When the Mössbauer hyperfine parameters of 119Sn in Zr₅Sn₂Si₂ (space group #64) is calculated with DFT (r2SCAN), the isomeric shift of Sn referred to CaSnO₃ or SnO₂ is 1.89 mm/s, the Sn quadrupole splitting is -1.35 mm/s, the Sn-site Vzz is 15.9 ×10²¹ V/m² and the electric field gradient asymmetry η at the tin nucleus is 0.40.
When V₃CrIr₄ (space group #65) is calculated with DFT (r2SCAN), the magnetization M is 0.0 μB per atom.
When K₂AcRhO₅ (space group #71) is calculated with hybrid DFT (HSE06), the theoretical band gap is 0.0 eV.
We ran r2SCAN+U+rVV10 shifted to the HSE06 gap on Cs2SrVI6 (space group Fm-3m) and found that its refractive index extrapolated to infinite wavelength is 1.88, its optical dielectric constant is 3.54, its RI at 589 nm is 1.93, its Abbe number (νd) is 25, its direct absorption onset at α = 1 μm⁻¹ is 4.58 eV and its theoretical excess of the optical onset over the energy gap is 0.92 eV.